Calculated properties

* monoclinic InGa2AlSb4 in Pm, point defect Hg_{In}, 1 out of 4: PBE cell parameter a 7.362 angstrom, b-axis lattice constant 4.405 angstrom, lattice constant c 7.737 angstrom, average distance from the dopant site to its 4 nearest neighbors 2.803 angstrom, ΔV_atom/V_atom -0.953 %
* MnAlGe, (100)-oriented film, ca. 10 Å thick, outermost manganese exchanged for iron: PBE+rVV10L WF 4.57 eV
* rhombohedral Y2TeO6 in R-3, point defect Te_{i}×, 36-atom simulation cell, with respect to the elemental phases: SevenNet-l3i5 (machine-learned potential) ΔEf 1.82 eV
* alpha-Co in P63/mmc, (0001) surface, 17.8 Å slab: PBEsol average nearest-neighbour interatomic distance 2.410 angstrom, film thickness t from the outermost nuclear positions 15.77 angstrom, smallest interatomic separation 2.389 angstrom
* α-CuInSe2, (110) surface, 8.2 Å slab: PBEsol electron affinity 4.39 eV; vs lab value: CuInSe2 (I-42d): electron affinity 4.58 eV
* tetragonal HfZrSi2O8 in I-4m2, point defect H_{i}×, supercell of 36 atoms: PBE (remark: doubtful: differences from other cells or methods may come from unequal k-meshes, smearings or other settings) highest spin magnetic moment among all atomic sites 0.247 μ_B
* orthorhombic TaNbAsP in Imm2: optB88-vdW mean density of states in a window of roughly ±0.4 eV centred on EF 0.222 states/eV per atom
* BeZnO2 in P3m1, (11-20) surface, 7.4 Å film: PBE ionization potential 6.01 eV
* trigonal Mg2ZnO3 in P-3m1, point defect Cu_{Mg} (site 3 of 3), 1 out of 16: r2SCAN total magnetic moment per cell 1 μ_B, highest spin magnetic moment among all atomic sites 0.620 μ_B
* Ca3Hg3As2P in P-62m: PBE+D3 mean density of states in a window of roughly ±0.4 eV centred on EF 0.383 states/eV per atom
* trigonal LiInTe2 in P3m1, (11-20) surface, 9.0 Å slab: HSE06+D3(BJ) calculated bandgap energy 1.87 eV; vs lab value: bulk LiInTe2 (tetragonal, I-42d): band gap 1.5 eV (direct)
* SnSiC2 in P63mc, (10-10) surface, 5.8 Å film: PBE electron affinity 4.22 eV